Computed values

According to r2SCAN+rVV10, a neutral vacant P site in Cs$_{2}$SiP$_{2}$ (Ibam, orthorhombic) (P-rich regime) has a formation energy E$_{f}$ of 2.89 eV.
At the r2SCAN with HSE06 band edges level, yttrium oxyorthosilicate (P2$_{1}$/c, monoclinic) shows a p-type doping limit above the VBM of 1.16 eV.